formula	space group	method	result
Sb2(PO4)3	R-3	r²SCAN shifted to the HSE06 gap	refractive index at 589 nm (across c) 1.80; refractive index at 589 nm (along c) 1.79
Na3GeSe3	P21/c	r²SCAN+rVV10 shifted to the HSE06 gap	refractive index at 589 nm (at 10° from a) 2.34; refractive index at 589 nm (nearly perpendicular to the ab plane) 2.41; refractive index at 589 nm (along b) 2.42